| crystal | case | theory | remark | TS energy shift, covered minus clean surface, gas-referenced [eV] |
|---|---|---|---|---|
| C6H6 loss from Mo(C6H6)2* to give Mo(C6H6)* and C6H6* on Mo(110) with a pre-existing adlayer of 1.7 C6H6 per nm² | supercell area of 1.75 nm² | r2SCAN+rVV10//rev-vdW-DF2 | the same calculation in rev-vdW-DF2 missed its lab check on clean surfaces' barriers; the clean surface's value is doubtful; DFT didn't follow the whole path; it binds differently on the clean surface | -0.21 |
| the reaction C2H2* → 2 CH* on Ir(111) precovered with 16.5 Si per nm² | 1.03 nm² cell | r2SCAN+rVV10//rev-vdW-DF2 | the same calculation in rev-vdW-DF2 missed its lab check on clean surfaces' barriers; the layer has a lower arrangement that the search missed; the surface itself rearranges; the layer is metastable; the clean surface's value is doubtful | 0.96 |
| the reaction HCl* → Cl* + H* on Rh(111) precovered with 6.0 I per nm² | 1.01 nm² cell | optB88-vdW//rev-vdW-DF2 | the same calculation in rev-vdW-DF2 missed its lab check on clean surfaces' barriers; it binds differently on the clean surface; the clean surface's value is doubtful | 0.07 |
| reaction Ni(CO)4* → Ni(CO)3* + CO* on Al/Ni-terminated NiAl(110) precovered with 3.2 CH3 per nm² | supercell area of 0.94 nm² | r2SCAN+rVV10//rev-vdW-DF2 | the same calculation in rev-vdW-DF2 missed its lab check on clean surfaces' barriers; it binds differently on the clean surface | -1.57 |
| reaction CH3OH* → CH3* + OH* on Ru(0001) precovered with 1.3 (EtCp) per nm² | supercell area of 1.59 nm² | rev-vdW-DF2 | this method missed its lab check on clean surfaces' barriers; only an estimate, as no saddle converged; the clean surface's cell may differ in width | -0.23 |
| the reaction Mo((CH3)3CN)2(N(CH3)2)2* → Mo((CH3)3CN)(N(CH3)2)2* + (CH3)3CN* on Si-terminated tetragonal MoSi2(112) precovered with 15.7 Si per nm² | 1.65 nm² cell | r2SCAN+rVV10//rev-vdW-DF2 | the same calculation in rev-vdW-DF2 missed its lab check on clean surfaces' barriers; the surface itself rearranges; the layer rearranges into a lower form than its reference; the search may have missed a lower arrangement of the layer; the layer is metastable; the clean surface was searched harder than the layer; only an estimate, as no saddle converged; it binds differently on the clean surface; the clean surface's value is doubtful | -0.17 |
| dissociation of adsorbed SiH4 into adsorbed SiH3 and H on Co/Si-terminated CoSi(100) with 20.5 preadsorbed Co atoms per nm² | supercell area of 1.17 nm² | RPBE//rev-vdW-DF2 | the barrier may be too low, as DFT didn't follow the whole path; the clean surface's value is doubtful | -0.60 |
| elementary step SiHCl3* → SiCl3* + H* on the Si termination of C54-TiSi2(111) at 8.8 nm⁻² Si precoverage | supercell area of 1.36 nm² | r2SCAN+rVV10//rev-vdW-DF2 | the same calculation in rev-vdW-DF2 missed its lab check on clean surfaces' barriers; the clean surface's value is doubtful; it binds differently on the clean surface | 0.95 |
| dissociation step Ni(CO)4(ad) → Ni(CO)3(ad) + CO(ad) on Ni/Si-terminated NiSi(111) precovered with 2.6 × 10¹⁴ Si atoms/cm² | supercell area of 1.16 nm² | r2SCAN+rVV10//rev-vdW-DF2 | the same calculation in rev-vdW-DF2 missed its lab check on clean surfaces' barriers; only an estimate, as no saddle converged; it binds differently on the clean surface; the clean surface's value is doubtful | 1.46 |